Simulation summary

HSE06 on r2SCAN geometries run on amorphous In-Ga-Zn oxide (In:Ga:Zn = 1:1:2), O atom (bonded to 1 Ga and 3 Zn; 3.87 Å from the defect) at interstitial H (charge +1; as a hydroxyl; nearest metals Ga at 2.4 Å, Zn at 2.5 Å, Zn at 2.6 Å, Zn at 2.8 Å and Ga at 2.9 Å) (remark: such values missed their lab check; a learned potential made the glass) finished: oxygen-17 quadrupolar coupling C_Q = -3.24 MHz
rev-vdW-DF2//r2SCAN+rVV10 run on hydroxylated monoclinic HfO₂(1̄11) with 2.3 terminal and 2.3 bridging OH/nm², reaction O-H* + Si2Cl6 → O-Si(SiCl3)Cl2* + HCl (first ligand exchange; SiCl3 = trichlorosilyl), in-plane supercell area 1.31 nm² (remark: not checked against measurements) finished: precursor-state adsorption energy before reaction (negative = bound) = -1.25 eV, net reaction energy including product desorption, from separated reactants to separated products = -1.24 eV, E(adsorbed products) − E(separated reactants), before desorption = -1.80 eV, E_des (product) = 0.56 eV
r2SCAN with HSE06 band edges run on Al₇BN₈ (#8), indium dopant on a boron site, alloy with an ordered atomic arrangement (remark: a charge may not be stable) finished: maximum stable charge state = 0.00 e
HSE06 ΔSCF on r2SCAN+rVV10 geometries run on H-covered Ge(100)-p(2×1) with all dimers doubly occupied (one H per dimer Ge), Hf atom (in C9H24HfN3; bonded to 3 N, and to Ge of the surface) of the adsorbed product of the step Ge-H* + Hf(NEtMe)4 → Ge-Hf(NEtMe)3* + HNEtMe, adsorption density 0.78 nm⁻² (remark: not checked against measurements; the product may have lower forms; less sure for a transition metal in a compound) finished: shift in Hf 4f7/2 binding energy from that of Hf with 4 N nearest neighbours in Hf(NEtMe)4 vapour = -0.22 eV
DFT (r2SCAN) run on O on N's site in a stack of orthorhombic Hf0.5Zr0.5O2 between TiN(111) electrodes with 5.6 more O per nm², 3.5 Å inside the electrode from interface 1, at a site bonded to 6 Ti, 6.3×10¹³ per cm² (remark: one site in one model; not checked against measurements) finished: formation energy with the electron reservoir at the electrode Fermi level and O₂ and N₂ molecules as the atomic reservoirs = -1.89 eV
binary-encounter-Bethe (BEB) theory on Hartree-Fock orbitals with an ωB97M-V threshold run on gaseous IrI(CO)3, name: tricarbonyliodoiridium (remark: not checked against measurements; Hartree-Fock's electronic state may differ from DFT's) finished: electron-impact TICS at 70 eV = 17.5 Å², electron-impact TICS at 100 eV = 17.2 Å², electron-impact TICS at 200 eV = 14.0 Å², electron-impact TICS at 500 eV = 8.45 Å², electron-impact TICS at 1000 eV = 5.19 Å²
ωB97M-V//ωB97X-D3(BJ) run on gaseous CoCp, name: (cyclopentadienyl)cobalt (remark: not checked against measurements) finished: electron affinity (vertical) = 0.55 eV
r2SCAN+rVV10//rev-vdW-DF2 run on (0001)-oriented niobium disilicide surface (#181) (remark: not checked against measurements) finished: surface energy γ = 2.65 J/m^2